Computed values

Si(100)-(2×1), with one Cl on each dimer atom, etch step (*O)2(*SiCl)SiCl + Cl(g) → (*O)2SiCl2 + *SiCl• (Cl• breaking the Si-Si dimer bond; O inserted in two of its back bonds), 1.18 nm² cell; rev-vdW-DF2//r²SCAN+rVV10 (remark: not checked against measurements; without the halogen atom's spin-orbit coupling); adsorption energy before reaction (negative if bound): -0.43 eV
Ti [P63/mmc], free-standing 0.67 nm thick (10-11) film, 6 atomic layers, both faces Ti-terminated and cut 0.37 Å above the next layer, 300 K, current along [11-2-3]; r2SCAN (remark: not checked against measurements; magnetic here, unlike the bulk, perhaps spuriously; functionals differ widely on its moments; very sensitive to the Fermi level); ballistic conductance per width: 2.05 G₀/nm; ballistic conductance per cross-sectional area: 0.238 ×10¹⁵ S/m²; ratio to the bulk's ballistic conductance per area: 0.356; ratio to the bulk's conductivity (at the same constant relaxation time): 0.163; share of the ballistic conductance in the better-conducting spin channel: 50 %
O-vacancy defect near the interface of an amorphous La2O3 film on amorphous SiO2, a-La2O3, 1.5 Å from interface 2, 4-La-bonded site, EF at a-La2O3 VBM, chemical potential from the O2 molecule; HSE06 (remark: one site in one model; a nearby site is lower; a lower state of another sort isn't counted; not converged with the cell's size; not checked against measurements); formation energy (charge +1): 2.49 eV
fluorinated monoclinic ZrO2(-111), with 18.0 F per nm², band of the Zr-F stretch of F bonded to two Zr (mixed with the antisymmetric Zr-F stretch of F bonded to three Zr; the higher in wavenumber of 2 such; 8 modes per cell), lateral cell size 1.3 nm²; rev-vdW-DF2 (remark: such values missed their lab check in r2SCAN+rVV10; less sure, as it couples to atoms that were held); harmonic wavenumber (intensity-weighted mean): 523 cm-1